Simulation summary

crystal  symmetry  functional  result
La₃YSb₂  P4̄m2  r2SCAN+rVV10  net magnetic moment 0.08 μB per atom
Mg₂Ni₂Si  Immm  r2SCAN  density 4.42 g/cm³; cohesive energy 3.85 eV/atom; states at Fermi level 0.369 per eV per atom